Ag/Ti(0001) (single adatom, B step, triangular microfacet) | DFT-PBEsol | first-neighbour Ti distance at the step foot: 2.72 Å | Hirshfeld spin moment, absolute value, at the step's foot: 0.00 Bohr magnetons